Calculations on HfU2 (P6/mmm, hexagonal) with LAK yield a density of states within about 0.2 eV of the Fermi level of 1.692 states/eV per atom and a mean Fermi velocity of 2.051 10⁵ m/s.
Calculations on Ga3Se2S (P3m1) (at 2 GPa) with HSE06+D3 yield a change in volume of -7.229 %.
With PBEsol, we obtain for NiCu3 (P4/mmm, tetragonal) a density of states within about 0.2 eV of the Fermi level of 0.580 states/eV per atom and a mean Fermi velocity of 4.839 10⁵ m/s.
Calculations on a two-dimensional crystal of As4S3Te3 (both in-plane lattice constants changed by -3%) with HSE06@PBE yield a calculated band gap of 1.11 eV.